Computed values

With PET-OMat-S (machine-learned potential), we obtain for RuRhAl2 in P4/mmm an elastic stiffness c44 of 109.8 GPa, a Poisson's ratio (Voigt–Reuss–Hill average) of 0.265, an aggregate compressional wave velocity VP of 6.498 km/s, a polycrystalline shear wave velocity of 3.674 km/s and a θD from the mean sound velocity of 510.6 K.
Calculations on Hg2Mg7ZnSe2Te8 in Cm with DFT (PBEsol) yield a formation energy from the elements of -0.69 eV atom⁻¹.
With r²SCAN+D3(BJ), we obtain for Br substituting for S (3-fold site) in stibnite Sb2S3 in Pnma (1 in 24) a substitutional energy of 0.29 eV.
Calculations on La3RhZn3Sn2 in P-62m with DFT (PBEsol) yield a cell volume per atom of 23.2 Å^3/atom.